Calculated properties

Calculations on one impact of a neutral 35 eV Ar atom on Si0.5Ge0.5(100)-(2×1):Cl surface with one Cl bonded to each dimer atom (incident along the normal, aimed at a point 0.1 Å from the highest atom, which is Cl, on a line that passes 0.10 Å from Cl 2.0 Å above the top and 0.75 Å from Ge at the top, slab at 0 K) with PBEsol on r2SCAN geometries (remark: not checked against measurements; a longer run might end differently; one trajectory, not a mean) yield a ΔE from the pre-impact slab and free projectile to the relaxed slab and everything that left it, at rest of 4.26 eV.
Calculations on one impact of a neutral 25 eV Cl atom on adsorbate-free buckled-dimer Si(100)-p(2×2) surface (incident along the normal, on a line that passes 1.79 Å from Si at the top and 0.84 Å from Si 1.4 Å below the top, slab at 0 K) with r2SCAN+rVV10 on r2SCAN geometries (remark: not checked against measurements; not converged with the k-mesh; one trajectory, not a mean; too near zero to tell its sign) yield an irreversible energy change: relaxed slab with the Cl and all ejecta at rest, over the untouched slab and the free projectile of -0.52 eV.
With r2SCAN, we obtain for one impact of a neutral 25 eV Ar atom on bare monoclinic ZrO2(-111) slab (incident along the normal, aimed at a point 0.1 Å from the highest Zr atom, on a line that passes 1.71 Å from O at the top and 0.10 Å from Zr 0.9 Å below the top, slab at 0 K) (remark: not checked against measurements; one trajectory, not a mean; too near zero to tell its sign) a ΔE from the pre-impact slab and free projectile to the relaxed slab and everything that left it, at rest of 0.02 eV.
With r2SCAN+rVV10 on r2SCAN geometries, we obtain for one impact of a neutral 15 eV Ar atom on amorphous SiO2 bearing F, in a rearranged configuration (incident along the normal, on a line that passes 0.56 Å from F 1.4 Å below the top and 0.92 Å from Si 2.3 Å below the top, slab at 0 K) (remark: not checked against measurements; one trajectory, not a mean; a learned potential made the glass) a ΔE from the pre-impact slab and free projectile to the relaxed slab and everything that left it, at rest of 0.97 eV.